Simulation summary

We ran PBEsol on tetragonal Ta₂Rh₂In (I4/mmm) and found that its DOS within ~0.2 eV of E_F is 0.780 states/eV per atom, its arithmetic mean of the Voigt and Reuss shear moduli is 41.54 GPa, its E_Hill is 115.9 GPa, its elastic stiffness constant C11 is 225.2 GPa, its elastic stiffness constant C12 is 194.0 GPa and its elastic stiffness constant C13 is 172.1 GPa.

When monoclinic SbAsSSe₂ (Cm) is calculated with HSE06+D3(BJ), the median photon energy of the optical transitions is 2.940 eV.

When ScNbRuRh (F-43m) is calculated with HISS, the DOS within ~0.4 eV of E_F is 0.649 states/eV per atom.

We ran r²SCAN on P substituting for O (next to 2 Ca and 4 Sr) in Sr3CaO4 (Pm-3m) (1 in 16) (remark: doubtful) and found that its maximum local spin moment is 0.594 Bohr magnetons.

When indium replacing gold in cubic Ni₄AuS₈ (F4̄3m) (substitution level 1/4) is calculated with HSE06, the substitutional energy is -0.55 eV.

We ran HSE06 on monoclinic Si₄CSn₃ (Cm) (remark: doubtful) and found that its DOS within ~0.4 eV of E_F is 0.249 states/eV per atom.

We ran r²SCAN on copper replacing magnesium in monoclinic MgV₂O₆ (C2/c) (substitution level 1/4) and found that its cell parameter a is 9.903 Å, its b lattice parameter is 8.883 Å, its lattice constant c is 5.814 Å, its average bond length at the dopant site (6 nearest neighbors) is 2.091 Å and its ΔV/V (per-atom volumes) is -1.037 %.

When the (010) surface of PtNiZn3 (C2/c) (13.6 Å film) is calculated with HSE06, the DOS within ~0.2 eV of E_F is 0.236 states/eV per atom.